r2SCAN+rVV10 predicts that HF adsorption on clean Ia-3 In2O3(111) (adsorbed as the whole molecule, 0.56 per square nanometre) (remark: at best metastable, as a reacted form is lower in r2SCAN+rVV10) has a shortest nonbonded distance from adsorbate F to surface In of 3.16 Å and a largest change in F-H bond length on adsorption of 0.004 Å.